Computed values

BeSnSb2, (110) film, about 11 Å thick (on the ordered crystal's own axes) by v2-sregTM => calculated band gap 0.00 eV
Hf3Ti2Se8Te2 in Cm, sheet, 2 layers by rev-vdW-DF2 => calculated band gap 0.00 eV
In2Al3LiS4Se4 in P-4, tetragonal by PBEsol0 => calculated band gap 3.34 eV
YBaNO(110) surface in Pca2_1, orthorhombic, d_slab = 10.9 Å by HLE17 => calculated band gap 1.72 eV
BiZnTi, (001) film, film thickness ca. 14 Å, Miller indices {001} in the underlying tetragonal lattice, Sb substitution at the outermost Bi positions by HSE03+SOC => calculated band gap 0.00 eV
Ga5PAs2Sb2(100) surface in I-4m2, tetragonal, d_slab = 4.1 Å by PBEsol => calculated band gap 0.78 eV
FeRh5Ga4 in P4/mmm, (110) surface, 8.4 Å film by AM05 => calculated band gap 0.00 eV
CuV5(010) surface in Cmmm, orthorhombic, d_slab = 6.0 Å by r²SCAN+rVV10 => calculated band gap 0.00 eV
InSb3S6 in Cmc21, sheet, 2 layers by TASK => calculated band gap 2.24 eV
BiIrTh(110) surface in F-43m, cubic, d_slab = 9.6 Å by HSE06 => calculated band gap 0.45 eV
Cu3Mg3Ca(0001) surface in P6_3/m, hexagonal, d_slab = 4.2 Å by HSE06 => calculated band gap 0.00 eV
InGa4N2As3 in R3m, (11-20) surface, 7.4 Å film by HSE06 => calculated band gap 1.67 eV